First-principles data

When the Σ11 (110) twist grain boundary in fcc Cu is calculated with r2SCAN (remark: not checked against measurements), the W_sep referenced to bulk-cut surfaces after relaxation is 2.75 J/m2 and the single-crystal cleavage work parallel to the boundary planes is 3.70 J/m2.

When Pca2₁ ZrO2 with 6.25% Y on cation sites, compensated by vacancies on 1.56% of O sites ((111) thin film under -2% biaxial strain, one quasirandom Zr30Y2O63 supercell) is calculated with PBEsol (remark: not checked against measurements), the orientationally averaged static dielectric constant, clamped cell is 25.7, the εzz^S (static, z along the film normal) is 26.2, the average high-frequency dielectric constant ε∞ is 5.42, the static dielectric tensor component ε11 at fixed strain, with 1 along the long axis a is 21.4, the ε22(0), electronic plus ionic, at fixed strain is 26.7 and the static dielectric constant parallel to the polarization axis c at constant strain is 29.1.

We ran r²SCAN+rVV10 on one K atom on free-standing monolayer 1H-MoS2 with a vacancy of one Mo and three of its S neighbours (cut from the upper face) (where it lands from below) (remark: this method missed its lab check) and found that its signed height from the midplane of the layer, positive above is -3.27 Å.

We ran HSE06 on a vacancy of Si next to interstitial H in zinc-blende SiGe (F-43m) (an ordered alloy, in its lowest form at each charge) (remark: not checked against measurements) and found that its defect relaxation volume for q = 0 is -6.6 Å³, its minimum dE_f/dε over defect orientations for biaxial tensile strain in the (001) plane, charge state 0 is 0 meV/%, its upper bound over defect orientations of the formation energy change per unit tensile biaxial strain in the (001) plane, defect charge 0 is 135 meV/%, its strain derivative of the defect formation energy for uniaxial stress along [110] (tensile strain positive), charge state 0, minimum over defect orientations is -19 meV/% and its dE_f/dε for uniaxial stress ∥ [110] (ε > 0 in tension, q = 0, max. over orientations) is 145 meV/%.

We ran LDA on an 8-layer MoSe2 nanosheet with atomic planes ordered AbA BcB CaC AbA BcB CaC AbA BcB from bottom to top (stacking listed bottom to top, anions in uppercase) (remark: not checked against measurements) and found that its vdW gap d_vdW between layers 7 and 8 from the bottom (atomic plane to atomic plane) is 3.042 Å.

We ran PBEsol ΔSCF on HSE06 geometries on a Si atom (bonded to 1 H at 1.47 Å, 2 Si at 2.33 Å and 1 Ge at 2.37 Å; 1.0 Å into the Si0.75Ge0.25 from the interface) in a stack of Si0.75Ge0.25(001)/SiO2 heterostructure with the Si0.75Ge0.25 epitaxially strained to Si (remark: atoms' shifts narrowly missed their lab check; one small model of the interface; the alloy is an ordered stand-in; the frozen core made Si's shifts 12% too large in test molecules) and found that its Si 2p BE shift (reference: mean peak position inside the Si0.75Ge0.25) is -0.06 eV, its initial-state contribution to the Si 2p core-level shift relative to the mean line inside the Si0.75Ge0.25 is -0.40 eV and its Si 2p final-state shift vs. the mean BE inside the Si0.75Ge0.25 layer is 0.34 eV.

When a B substitutional on C in 4H-silicon carbide (P63mc) (4H polytype, charge 0, spin 1/2, on the quasi-cubic site of C, about C1 symmetry, nucleus: Si with 3 C at 1.89 to 1.90 Å and 1 B at 1.92 Å, 1.92 Å from the atom with the most spin, mean of 2 alike) is calculated with DD-PBE0 on HSE06 geometries (remark: the isotropic part lacks core polarization), the A_iso(²⁹Si) is 18.5 MHz and the ²⁹Si anisotropic hyperfine parameter b (with A∥ = a + 2b) is 0.32 MHz.

When an In atom (bonded to 6 O at 2.07 to 2.45 Å) in amorphous In-Ga oxide (In:Ga = 1:1) (defect-free, quenched sample 2) is calculated with r2SCAN (remark: such values missed their lab check, which had only other elements; a learned potential made the glass), the ¹¹⁵In quadrupolar coupling constant C_Q is -233 MHz and the asymmetry parameter of the nuclear quadrupole interaction is 0.47.